First-principles data

r²SCAN+rVV10 run on rhombohedral NaAsF6 in R-3, (01-12)-oriented surface finished: electron affinity Eea calculated with a semilocal XC functional = 3.73 eV, semilocal ionisation potential IP = E_vac − EV = 10.39 eV
r²SCAN+rVV10 run on Hg2Sb2O7 in Fd-3m, (210) surface (remark: may be polar) finished: specific surface energy = 1.76 J/m^2
DFT (r2SCAN) run on orthorhombic NiPt2Ge in Fmmm finished: net magnetic moment μ = 0.00 Bohr magnetons per atom
r²SCAN+U run on monoclinic MoFeLaCaO6 in P21 finished: net magnetic moment μ = 0.30 Bohr magnetons per atom
r²SCAN+rVV10 run on monoclinic In2Li2SiSe6 in Cc, (201)-oriented surface finished: specific surface energy = 0.48 J/m^2
r²SCAN+rVV10 (on a learned potential's structures, which DFT didn't relax again where its forces were small, with any size correction from that potential's own relaxations) run on tetragonal ordered Mg0.2Hg0.8Te in I-4m2, ion: Cu, by: interstitial, directions: 1 finished: diffusion barrier of interstitial copper along the most favourable path = 0.3 eV
r²SCAN+rVV10 run on tetragonal Ta4HfBa3O15 in P4/mbm, (100)-oriented surface, against: InP (remark: a learned potential puts a cut that couldn't be used 0.41 J/m² lower) finished: semilocal ionisation potential IP = E_vac − EV = 6.16 eV, electron affinity Eea calculated with a semilocal XC functional = 3.41 eV
r²SCANh run on monoclinic ordered Hg0.25Zn1.75Ta2O7 in C2 finished: ΔEf = -2.45 eV atom⁻¹